Calculated properties

crystal & space group & theory & average discharge voltage to a 0.05 V cutoff vs. Li metal [V] & specific capacity for lithium down to 0.05 V [mAh/g] & ΔV/V0 after Li uptake to a lower cutoff of 0.05 V [%] \\
\hline
Cu3Se4Ti & P-43m, No. 215 & DFT (r2SCAN) & 1.56 & 387 & 49 \\